First-principles data

Formula; Symmetry; Method; Remark; Surface energy per unit area [J/m2]
cubic Ti4N(100) surface; Pm-3m, No. 221; r2SCAN meta-GGA; -; 1.87
cubic Mg3Hg12RuS16(301) surface; I-43m, No. 217; r2SCAN meta-GGA; perhaps lowered by a distortion; 0.34